m-HfO2, nickel interstitial, charge +1, spin 1/2, about Ci symmetry, nucleus: Hf with 7 O at 2.03 to 2.28 Å, 4.72 Å from the atom with the most spin, mean of 2 alike
functional: r2SCAN on HSE06 geometries
remark: hardly checked against measurements for such a metal; the isotropic part lacks core polarization
A_iso(¹⁷⁷Hf): -1.47 MHz
axial hyperfine constant b of hafnium-177 with A∥ = a + 2b: -0.01 MHz

HfZrO4 (Pc), vacancy of O next to a vacancy of Zr, polar orthorhombic phase, Hf and Zr in alternate (001) planes, charge -3, spin 1/2, on the O site with 1 Hf and 2 Zr at a mean 2.11 Å, about C1 symmetry, nucleus: Hf with 7 O at 2.03 to 2.28 Å, 3.5 Å from the atom with the most spin
functional: r2SCAN on HSE06 geometries
remark: the isotropic part lacks core polarization
A_iso(¹⁷⁷Hf): 25.1 MHz
axial hyperfine constant b of hafnium-177 with A∥ = a + 2b: 0.71 MHz

hafnon (HfSiO4), vacant hafnium site, charge -1, spin 1/2, about C1 symmetry, nucleus: Hf with 8 O at 2.09 to 2.28 Å, 4.23 Å from the atom with the most spin
functional: DD-PBE0 on HSE06 geometries
remark: this charge is never the stable one; the isotropic part lacks core polarization
A_iso(¹⁷⁷Hf): -1.17 MHz
axial hyperfine constant b of hafnium-177 with A∥ = a + 2b: 0.12 MHz